Relaxed structures from a DFT study of interstitial N at the threading mixed (a+c) dislocation in GaN (P63mc)

They can include metastable forms and reference structures, such as a clean host or a free molecule. Learned potentials proposed many of the starting structures, and made any amorphous part.

The defect in the dipole's cell (Ga336N337, charge +2, net moment 1 μB), relaxed in r2SCAN:
673
Lattice="19.2073 -19.3712 2.4399 18.9034 19.3712 -3.2153 0 0 10.3674" pbc="T T T"
N 21.721 9.22 -1.778
N 16.992 11.975 -1.832
N 23.352 12.002 -1.795
N 20.193 11.983 -1.745
N 15.547 14.812 -1.747
N 18.767 14.762 -1.631
N 21.945 14.767 -1.627
Ga 28.034 7.476 -1.531
Ga 13.71 10.108 -1.498
Ga 15.307 7.265 -1.359
Ga 26.453 10.18 -1.386
N 20.641 17.54 -1.418
N 17.465 17.565 -1.419
Ga 15.395 12.916 -1.257
Ga 26.608 4.737 -1.158
Ga 24.911 7.44 -1.219
Ga 16.919 10.098 -1.246
Ga 23.308 10.168 -1.185
Ga 24.95 12.927 -1.189
Ga 18.555 7.343 -1.133
Ga 21.757 7.397 -1.091
Ga 20.131 10.132 -1.139
Ga 18.609 12.892 -1.101
Ga 21.796 12.912 -1.081
Ga 23.494 4.67 -0.958
Ga 17.209 15.692 -0.959
Ga 20.327 4.618 -0.92
Ga 20.393 15.676 -0.919
Ga 28.573 2.098 -0.831
Ga 25.418 1.958 -0.727
Ga 19.099 18.454 -0.698
Ga 35.34 0.969 -0.629
Ga 32.207 1.209 -0.624
Ga 19.128 1.828 -0.63
Ga 22.278 1.883 -0.65
Ga 27.299 -0.739 -0.433
N 32.552 4.768 -0.41
Ga 24.182 -0.86 -0.346
N 7.08 4.648 -0.267
Ga 12.849 0.54 -0.126
Ga 34.158 3.768 -0.133
N 10.356 4.578 -0.095
Ga 9.883 0.846 0.036
Ga 6.735 0.919 0.046
N 8.863 7.401 -0.038
Ga 26.195 -3.583 0.051
Ga 3.572 0.926 0.058
N 10.529 10.207 0.148
N 29.547 4.812 0.242
N 31.487 -4.51 0.344
Ga 16.791 -3.795 0.308
Ga 5.442 3.7 0.272
Ga 8.654 3.666 0.344
N 12.122 7.318 0.25
Ga 28.011 -6.432 0.423
Ga 29.612 -3.891 0.383
N 13.728 4.4 0.422
N 27.977 7.485 0.407
Ga 7.207 6.47 0.471
N 13.739 10.149 0.471
Ga 11.929 3.57 0.571
N 15.336 7.269 0.612
N 26.408 10.196 0.557
N 12.207 -4.762 0.714
Ga 31.178 4.089 0.695
Ga 10.428 6.407 0.665
N 24.89 7.429 0.725
N 16.93 10.111 0.717
N 15.399 12.946 0.707
Ga 15.4 -6.581 0.821
N 26.588 4.702 0.783
N 18.569 7.328 0.829
N 20.123 10.137 0.817
N 23.283 10.176 0.765
N 24.902 12.957 0.759
N 10.649 -7.426 0.868
Ga 31.351 -6.428 0.87
N 17.125 4.5 0.929
Ga 29.603 6.629 0.857
N 21.758 7.383 0.861
Ga 12.088 9.187 0.912
N 18.59 12.914 0.857
N 21.762 12.935 0.871
N 33.488 -1.694 1.008
N 20.355 4.585 1.039
N 23.51 4.637 0.991
Ga 13.678 6.277 1.042
Ga 28.02 9.293 1.04
N 17.166 15.72 0.998
N 20.345 15.709 1.035
N 28.639 2.016 1.11
N 7.558 -7.374 1.224
Ga 13.849 -4.053 1.175
N 25.471 1.898 1.228
Ga 15.301 9.147 1.222
Ga 13.746 11.999 1.15
Ga 12.281 -6.573 1.321
N 9.232 -4.656 1.258
Ga 33.205 -3.574 1.329
N 30.281 -0.571 1.325
N 35.343 1.02 1.332
N 32.223 1.308 1.303
N 16.006 1.641 1.349
N 19.159 1.784 1.328
N 22.316 1.845 1.306
Ga 26.499 6.55 1.287
Ga 24.884 9.262 1.327
N 19.049 18.494 1.255
Ga 28.181 3.849 1.372
Ga 16.961 6.39 1.414
Ga 18.528 9.191 1.418
Ga 16.97 11.962 1.388
Ga 23.354 12 1.439
Ga 10.697 -9.224 1.481
N 6.172 -4.597 1.493
N 27.322 -0.822 1.511
Ga 20.193 6.453 1.546
Ga 23.369 6.495 1.503
Ga 21.727 9.231 1.453
Ga 20.181 11.975 1.483
Ga 15.519 14.773 1.463
N 11.203 -1.977 1.559
N 24.215 -0.907 1.607
Ga 15.59 3.512 1.582
Ga 18.743 14.74 1.59
Ga 21.926 14.752 1.603
N 8.063 -1.839 1.683
N 14.76 -1.362 1.698
N 17.896 -1.054 1.715
N 21.067 -0.957 1.651
Ga 18.802 3.654 1.739
Ga 25.12 3.76 1.65
Ga 9.171 -6.492 1.768
Ga 10.836 -3.814 1.842
N 4.904 -1.823 1.764
Ga 35.152 -0.864 1.756
Ga 32.1 -0.618 1.832
N 12.831 0.575 1.803
Ga 21.985 3.71 1.753
N 34.132 3.851 1.801
Ga 17.447 17.534 1.804
Ga 20.617 17.518 1.809
N 23.026 -3.701 1.941
Ga 27.124 1.068 1.926
N 19.871 -3.745 2.013
N 26.224 -3.653 1.994
N 6.758 0.949 2
N 9.898 0.892 1.987
N 3.594 0.95 2.013
Ga 23.943 0.972 2.017
Ga 30.342 1.455 1.957
N 23.066 -14.72 2.13
Ga 7.777 -3.698 2.131
Ga 17.66 0.833 2.098
Ga 20.789 0.919 2.065
Ga 33.833 2 2.123
N 19.892 -14.721 2.189
N 21.625 -6.483 2.188
N 24.821 -6.447 2.185
N 16.771 -3.879 2.244
N 29.469 -3.567 2.21
Ga 28.971 -1.663 2.181
Ga 14.651 0.58 2.247
N 5.469 3.728 2.23
N 21.627 -11.977 2.272
N 24.828 -11.962 2.266
N 23.271 -9.218 2.269
N 26.49 -9.189 2.349
Ga 4.649 -3.682 2.259
Ga 25.84 -1.761 2.336
N 8.685 3.708 2.306
N 16.765 -14.669 2.369
N 18.467 -11.973 2.422
N 20.092 -9.246 2.355
N 18.476 -6.537 2.364
N 28.06 -6.392 2.381
Ga 19.54 -1.879 2.43
Ga 22.691 -1.827 2.37
Ga 12.878 -1.396 2.402
Ga 9.709 -0.996 2.385
N 7.233 6.497 2.431
Ga 19.613 -18.448 2.531
Ga 16.384 -2.034 2.525
Ga 3.359 -0.916 2.498
Ga 6.528 -0.922 2.455
N 11.963 3.604 2.53
N 31.065 3.77 2.51
N 16.937 -9.256 2.606
N 10.463 6.436 2.631
Ga 21.473 -15.68 2.727
N 15.33 -11.939 2.731
Ga 21.48 -4.618 2.684
Ga 24.646 -4.572 2.671
Ga 11.564 1.702 2.72
Ga 8.386 1.823 2.733
Ga 2.046 1.851 2.739
Ga 5.214 1.857 2.719
Ga 18.332 -15.677 2.832
N 15.343 -6.557 2.759
N 31.376 -6.357 2.818
Ga 18.384 -4.681 2.849
Ga 27.886 -4.486 2.824
Ga 32.677 4.701 2.833
N 29.544 6.564 2.791
Ga 20.059 -12.918 2.938
Ga 23.219 -12.905 2.86
Ga 21.694 -10.151 2.94
Ga 24.87 -10.124 2.928
Ga 20.086 -7.409 2.946
Ga 23.233 -7.366 2.851
Ga 26.431 -7.326 2.935
N 12.116 9.202 2.884
N 13.789 -9.235 2.993
N 13.731 -3.774 2.994
Ga 7.099 4.618 2.954
N 13.733 6.298 3.019
N 27.972 9.261 2.98
Ga 18.55 -10.164 3.109
Ga 28.083 -10.119 3.07
Ga 10.359 4.531 3.117
N 13.727 12.069 3.114
Ga 16.933 -12.891 3.162
N 12.202 -11.889 3.174
Ga 16.968 -7.438 3.224
Ga 29.678 -7.293 3.219
N 26.448 6.504 3.23
Ga 8.849 7.38 3.178
N 15.317 9.166 3.191
N 12.219 -6.52 3.26
Ga 15.318 -4.718 3.319
N 33.169 -3.567 3.274
N 28.094 3.756 3.31
N 24.857 9.244 3.273
Ga 15.413 -10.14 3.43
N 10.64 -9.198 3.421
N 16.982 6.378 3.378
N 18.536 9.193 3.378
N 21.718 9.222 3.405
Ga 10.489 10.191 3.361
N 16.974 11.987 3.353
N 20.187 11.985 3.439
N 23.349 12.003 3.389
N 15.508 14.828 3.43
Ga 31.508 -4.534 3.502
N 15.534 3.522 3.522
Ga 29.683 4.775 3.457
N 20.182 6.431 3.502
N 23.337 6.464 3.452
Ga 12.08 7.289 3.459
N 18.758 14.763 3.549
Ga 13.827 -12.799 3.566
N 25.058 3.712 3.594
Ga 28.036 7.473 3.648
N 21.941 14.767 3.556
Ga 13.842 -7.438 3.656
N 9.11 -6.454 3.711
N 35.111 -0.829 3.706
N 18.763 3.624 3.696
N 21.939 3.667 3.705
Ga 13.754 4.41 3.653
Ga 13.69 10.143 3.673
Ga 12.268 -10.095 3.849
N 10.739 -3.732 3.776
N 32.094 -0.594 3.755
Ga 15.301 7.277 3.822
Ga 26.453 10.18 3.796
N 20.64 17.54 3.765
N 17.465 17.569 3.762
N 27.062 1.043 3.882
N 30.276 1.331 3.9
Ga 16.911 10.106 3.935
Ga 15.371 12.933 3.923
Ga 12.354 -4.719 3.961
N 17.614 0.792 4.047
N 20.74 0.869 4.018
N 23.888 0.919 3.973
Ga 26.611 4.739 4.021
Ga 18.552 7.347 4.05
Ga 24.911 7.441 3.963
Ga 20.127 10.134 4.044
Ga 23.307 10.168 3.999
Ga 24.949 12.927 3.994
Ga 10.714 -7.404 4.113
N 7.708 -3.649 4.076
N 28.857 -1.661 4.108
N 33.813 2.077 4.08
Ga 17.079 4.552 4.141
Ga 21.756 7.398 4.091
Ga 18.601 12.894 4.082
Ga 21.793 12.912 4.102
N 4.591 -3.642 4.209
Ga 33.473 -1.738 4.24
N 14.613 0.551 4.179
Ga 23.494 4.671 4.222
Ga 17.204 15.698 4.215
N 22.642 -1.88 4.324
N 25.784 -1.819 4.291
N 12.824 -1.323 4.337
N 9.649 -0.943 4.344
Ga 28.599 2.11 4.347
Ga 20.326 4.62 4.263
Ga 20.39 15.677 4.262
N 19.492 -1.935 4.384
N 6.468 -0.875 4.41
Ga 25.424 1.961 4.44
N 19.627 -18.419 4.487
Ga 7.583 -7.373 4.465
Ga 9.261 -4.682 4.502
N 16.384 -2.112 4.475
N 3.303 -0.875 4.451
Ga 30.307 -0.543 4.523
Ga 35.331 0.965 4.55
Ga 32.171 1.243 4.537
Ga 22.279 1.884 4.533
Ga 19.099 18.454 4.485
N 21.439 -4.658 4.636
N 24.639 -4.6 4.632
Ga 15.98 1.715 4.572
Ga 19.128 1.83 4.552
N 21.491 -15.656 4.681
Ga 6.165 -4.613 4.73
Ga 27.277 -0.718 4.714
N 11.501 1.789 4.678
N 1.993 1.891 4.692
N 5.168 1.898 4.673
N 8.346 1.873 4.689
N 18.336 -15.646 4.781
N 23.233 -12.883 4.814
N 23.226 -7.375 4.807
N 18.312 -4.738 4.794
N 27.942 -4.458 4.806
Ga 11.15 -2.067 4.792
Ga 24.177 -0.859 4.835
N 32.604 4.828 4.765
N 20.054 -12.9 4.887
N 21.687 -10.145 4.891
N 24.887 -10.108 4.885
N 20.048 -7.427 4.893
N 26.463 -7.31 4.898
Ga 8.032 -1.875 4.91
Ga 14.731 -1.281 4.935
Ga 17.871 -0.99 4.937
Ga 21.034 -0.913 4.877
N 7.08 4.648 4.916
N 28.113 -10.102 5.036
Ga 4.877 -1.846 4.993
Ga 34.168 3.778 5.048
N 16.907 -12.867 5.104
N 18.519 -10.162 5.053
Ga 12.848 0.54 5.058
N 10.356 4.577 5.088
N 8.865 7.402 5.146
Ga 18.091 -17.508 5.243
N 16.904 -7.467 5.166
N 29.714 -7.275 5.19
Ga 19.852 -3.703 5.244
Ga 22.992 -3.661 5.162
Ga 26.193 -3.59 5.185
Ga 29.508 -3.26 5.176
Ga 9.883 0.845 5.219
Ga 3.57 0.925 5.242
Ga 6.734 0.918 5.229
N 15.203 -4.808 5.255
N 10.533 10.218 5.335
Ga 19.95 -14.754 5.423
Ga 23.104 -14.747 5.359
N 15.361 -10.154 5.369
Ga 21.62 -6.456 5.42
Ga 24.797 -6.416 5.41
N 31.235 -4.357 5.396
N 29.527 4.851 5.401
N 12.121 7.317 5.433
N 13.764 -12.833 5.503
Ga 21.659 -11.987 5.505
Ga 24.838 -11.972 5.49
Ga 23.275 -9.209 5.498
Ga 16.791 -3.794 5.491
Ga 5.443 3.699 5.456
Ga 8.653 3.665 5.527
Ga 16.853 -14.711 5.611
Ga 20.119 -9.236 5.591
Ga 26.477 -9.181 5.562
N 13.769 -7.471 5.595
Ga 18.496 -6.505 5.604
Ga 28.035 -6.329 5.568
N 13.726 4.399 5.604
N 27.969 7.5 5.589
N 13.748 10.129 5.644
Ga 18.524 -11.987 5.661
Ga 7.209 6.47 5.654
N 26.405 10.202 5.74
N 12.207 -10.125 5.787
Ga 16.988 -9.261 5.847
Ga 11.928 3.569 5.754
Ga 31.193 4.236 5.807
Ga 10.428 6.405 5.848
N 15.337 7.262 5.794
N 12.207 -4.762 5.898
N 24.887 7.433 5.909
N 16.932 10.107 5.9
N 23.282 10.177 5.948
N 15.415 12.946 5.894
N 24.902 12.959 5.942
Ga 15.405 -11.963 5.969
Ga 15.401 -6.58 6.004
Ga 31.281 -6.292 5.982
N 26.584 4.713 5.963
Ga 29.595 6.659 6.036
N 18.569 7.326 6.012
N 21.756 7.385 6.044
N 20.123 10.137 6
N 18.598 12.915 6.041
N 10.648 -7.424 6.051
N 17.125 4.499 6.111
Ga 12.091 9.182 6.093
N 21.765 12.936 6.055
Ga 13.849 -9.258 6.236
N 33.497 -1.661 6.2
N 20.353 4.585 6.222
N 23.503 4.646 6.172
Ga 13.679 6.274 6.225
Ga 28.018 9.304 6.224
N 17.218 15.729 6.174
N 20.362 15.711 6.216
N 30.391 -1.248 6.299
N 28.701 2.033 6.312
Ga 13.782 11.953 6.319
Ga 12.276 -11.916 6.416
N 7.557 -7.374 6.407
N 9.231 -4.655 6.442
Ga 13.849 -4.053 6.358
N 25.456 1.932 6.397
Ga 15.309 9.134 6.404
N 19.056 18.497 6.439
Ga 12.281 -6.572 6.504
Ga 33.195 -3.521 6.511
N 35.338 1.015 6.509
N 32.142 1.246 6.496
N 16.005 1.64 6.532
N 19.159 1.784 6.511
N 22.316 1.848 6.489
Ga 28.185 3.878 6.539
Ga 26.497 6.56 6.471
Ga 24.883 9.266 6.511
Ga 16.962 6.386 6.598
Ga 18.531 9.188 6.602
Ga 21.727 9.232 6.637
Ga 16.984 11.954 6.571
Ga 23.355 12.001 6.623
Ga 10.696 -9.224 6.663
N 6.17 -4.597 6.676
N 11.203 -1.977 6.742
N 27.254 -0.71 6.655
Ga 20.192 6.453 6.73
Ga 23.365 6.501 6.687
Ga 20.186 11.973 6.666
Ga 15.614 14.772 6.657
N 21.066 -0.955 6.834
N 24.213 -0.9 6.791
Ga 15.592 3.51 6.767
Ga 25.109 3.782 6.833
Ga 18.772 14.739 6.777
Ga 21.936 14.752 6.787
N 4.903 -1.823 6.948
N 8.062 -1.839 6.866
N 14.76 -1.362 6.881
N 17.895 -1.053 6.898
Ga 35.152 -0.864 6.941
Ga 18.801 3.654 6.922
Ga 21.982 3.713 6.936
Ga 9.17 -6.492 6.951
Ga 10.835 -3.815 7.025
Ga 32.024 -0.664 7.026
N 12.83 0.574 6.987
N 34.114 3.82 6.982
Ga 17.458 17.539 6.99
Ga 20.623 17.519 6.994
N 23.011 -3.694 7.12
Ga 27.099 1.171 7.114
N 18.034 -17.462 7.197
N 19.868 -3.743 7.196
N 26.194 -3.638 7.166
N 6.757 0.949 7.183
N 9.897 0.891 7.17
Ga 20.789 0.921 7.249
N 3.592 0.95 7.196
Ga 23.942 0.981 7.2
N 23.067 -14.721 7.313
Ga 7.776 -3.698 7.314
Ga 17.66 0.834 7.281
Ga 30.482 1.936 7.287
Ga 33.819 1.959 7.289
N 19.895 -14.721 7.373
N 24.828 -11.965 7.448
N 21.626 -6.48 7.372
N 24.821 -6.44 7.373
N 16.771 -3.878 7.428
Ga 4.647 -3.682 7.442
N 29.302 -3.707 7.362
Ga 28.915 -1.172 7.385
Ga 14.651 0.579 7.43
N 5.467 3.727 7.413
N 21.629 -11.977 7.455
N 20.095 -9.244 7.539
N 23.273 -9.217 7.453
N 26.49 -9.202 7.525
N 18.478 -6.533 7.547
N 28.055 -6.396 7.546
Ga 25.834 -1.737 7.53
N 8.685 3.706 7.49
N 16.777 -14.662 7.556
N 18.474 -11.969 7.606
Ga 19.539 -1.877 7.614
Ga 22.687 -1.82 7.555
Ga 12.878 -1.397 7.586
Ga 9.709 -0.996 7.569
Ga 6.528 -0.922 7.638
N 31.041 3.807 7.621
N 7.232 6.494 7.614
Ga 19.607 -18.45 7.714
Ga 16.384 -2.032 7.709
Ga 3.359 -0.916 7.681
N 11.963 3.602 7.713
N 16.944 -9.248 7.789
N 10.463 6.432 7.814
Ga 21.474 -15.682 7.911
N 15.35 -11.917 7.911
N 15.345 -6.554 7.942
Ga 21.471 -4.616 7.869
Ga 24.606 -4.564 7.854
Ga 11.564 1.701 7.904
Ga 8.386 1.822 7.916
Ga 2.044 1.851 7.922
Ga 5.214 1.856 7.902
Ga 18.335 -15.678 8.015
Ga 23.22 -12.907 8.043
Ga 23.231 -7.367 8.035
N 31.428 -6.357 7.979
Ga 18.383 -4.679 8.033
N 30.277 -3.763 7.987
Ga 32.69 4.679 8.032
N 29.544 6.562 7.974
Ga 20.061 -12.918 8.121
Ga 21.695 -10.151 8.123
Ga 24.868 -10.131 8.11
Ga 20.086 -7.408 8.13
Ga 26.422 -7.358 8.105
Ga 27.63 -4.601 8.079
Ga 7.098 4.615 8.138
N 12.126 9.189 8.066
N 13.793 -9.229 8.177
N 13.731 -3.771 8.177
N 13.736 6.292 8.203
N 27.973 9.261 8.164
Ga 16.94 -12.886 8.345
Ga 18.553 -10.162 8.293
Ga 28.088 -10.118 8.254
Ga 10.359 4.528 8.301
N 13.774 12.008 8.292
N 12.209 -11.878 8.36
Ga 16.971 -7.432 8.407
Ga 29.71 -7.283 8.4
N 12.22 -6.517 8.443
N 26.449 6.503 8.414
Ga 8.849 7.372 8.362
N 15.332 9.146 8.375
Ga 15.318 -4.715 8.502
N 33.291 -3.556 8.471
N 28.095 3.759 8.483
N 24.858 9.244 8.457
Ga 10.495 10.166 8.545
Ga 15.422 -10.125 8.614
N 10.64 -9.193 8.604
N 16.987 6.371 8.562
N 23.337 6.463 8.636
Ga 12.082 7.28 8.644
N 18.542 9.187 8.562
N 15.535 3.519 8.707
Ga 29.663 4.796 8.68
N 20.184 6.429 8.685
Ga 13.852 -12.755 8.753
Ga 13.844 -7.433 8.839
N 25.056 3.712 8.779
Ga 13.756 4.406 8.838
N 9.11 -6.451 8.894
Ga 31.837 -4.689 8.868
N 35.119 -0.824 8.894
N 18.764 3.622 8.88
N 21.939 3.666 8.889
Ga 12.27 -10.083 9.031
N 10.74 -3.73 8.96
N 32.058 -0.622 8.959
Ga 12.355 -4.717 9.145
N 27.041 1.044 9.065
N 30.296 1.375 9.105
N 28.855 -1.596 9.199
N 17.614 0.79 9.23
N 20.74 0.867 9.202
N 23.886 0.918 9.155
N 33.822 2.062 9.239
Ga 10.714 -7.4 9.296
N 7.71 -3.648 9.259
Ga 17.081 4.548 9.327
N 4.597 -3.641 9.392
Ga 33.488 -1.734 9.421
N 14.614 0.551 9.363
N 22.646 -1.882 9.508
N 25.794 -1.823 9.476
N 12.824 -1.323 9.521
N 9.65 -0.942 9.528
Ga 7.583 -7.37 9.649
N 19.494 -1.936 9.569
N 3.307 -0.874 9.634
N 6.469 -0.874 9.594
N 19.623 -18.419 9.67
Ga 9.262 -4.68 9.686
N 16.385 -2.113 9.659
N 21.444 -4.658 9.821
N 24.654 -4.601 9.816
Ga 30.285 -0.552 9.781
Ga 15.981 1.713 9.756
N 21.488 -15.657 9.864
Ga 6.168 -4.612 9.913
N 11.501 1.789 9.862
N 1.996 1.892 9.876
N 5.169 1.898 9.857
N 8.346 1.874 9.873
N 18.33 -15.649 9.965
N 23.23 -12.887 9.998
N 23.224 -7.378 9.989
N 18.313 -4.739 9.978
N 27.934 -4.556 9.993
Ga 11.15 -2.066 9.976
N 20.05 -12.903 10.071
N 21.684 -10.147 10.074
N 24.881 -10.118 10.068
N 20.047 -7.429 10.077
N 26.449 -7.345 10.071
Ga 8.033 -1.874 10.093
Ga 14.731 -1.282 10.119
Ga 17.872 -0.992 10.122
Ga 21.036 -0.915 10.062
N 18.515 -10.167 10.238
N 28.112 -10.109 10.22
Ga 4.879 -1.845 10.177
N 16.898 -12.879 10.288
Ga 18.087 -17.51 10.427
N 16.902 -7.471 10.35
N 29.738 -7.287 10.373
N 15.203 -4.809 10.439
Ga 19.854 -3.705 10.43
Ga 22.997 -3.662 10.353
Ga 23.102 -14.749 10.543
Ga 19.946 -14.756 10.608
N 15.356 -10.164 10.555
Ga 21.619 -6.458 10.605
Ga 24.795 -6.422 10.596
N 13.754 -12.858 10.692
Ga 21.656 -11.989 10.688
Ga 24.834 -11.979 10.675
Ga 23.272 -9.212 10.683
Ga 16.841 -14.726 10.793
Ga 18.518 -11.993 10.845
Ga 20.116 -9.239 10.776
Ga 26.468 -9.205 10.756
N 13.769 -7.473 10.779
Ga 18.494 -6.508 10.789
N 12.207 -10.128 10.97
Ga 16.984 -9.266 11.032
Ga 15.399 -11.973 11.16
Ga 13.847 -9.26 11.422
Ga 12.275 -11.916 11.604
N 18.04 -17.462 12.38
